Calculated properties

| Formula | Symmetry | Functional | Bulk modulus B_0 [GPa] |
|---|---|---|---|
| SnSi₈C | R3m, No. 160 | PET-MAD-S 1.6 (machine-learned potential) | 88 |
| CaSb2F12 | P-1 | PET-MAD-S 1.6+D3(BJ) (machine-learned potential) | 19 |